compound & symmetry & system & method & CBM depth below vacuum [eV] \\
\hline
Hf3PtSe8 & C2/m & sheet, 1 layer & N12 & 4.5 \\